With LAK on r2SCAN geometries, we obtain for an O atom (bonded to 1 Ga and 3 Zn; 2.73 Å from the defect) at an O vacancy (charge 0; the missing O was bonded to 1 In, 1 Ga and 1 Zn; nearest metals In at 1.4 Å, Ga at 1.6 Å, Zn at 2.3 Å, Zn at 2.8 Å and Zn at 3.0 Å) in amorphous-phase InGaZnO4 (remark: such values missed their lab check; a learned potential made the glass; the sign means little, as η is near 1) a ¹⁷O quadrupole coupling C_Q (eQV_zz/h) of -2.32 MHz.